1. Y5NbRu6 in Immm: DFT-r2SCAN states at the Fermi level per eV per atom of its element (Y 4d) 0.33, states at the Fermi level per eV per atom of its element (Nb 4d) 0.52, states at the Fermi level per eV per atom of its element (Ru 4d) 0.43
2. Hf6CoRu5 in Immm: DFT-r2SCAN states at the Fermi level 0.36 per eV per atom
3. trigonal Li3LaSb2 in No. 164: DFT-r2SCAN electrons per atom (filled shells, La 5d) 2.0, electrons per atom (filled shells, La 4f) 0.2, band centre from the valence band top (filled shells, La 4f) -1.21 eV, electrons per atom (filled shells, Sb 5s) 1.6, band centre from the valence band top (filled shells, Sb 5s) -8.76 eV, electrons per atom (filled shells, Sb 5p) 4.3
4. monoclinic In(TeO3)Cl in No. 14: r²SCAN+SOC valence spin splitting 0.00 meV, valence spin splitting coefficient α 0.00 eV Å, conduction spin splitting 0.00 meV, conduction spin splitting coefficient α 0.00 eV Å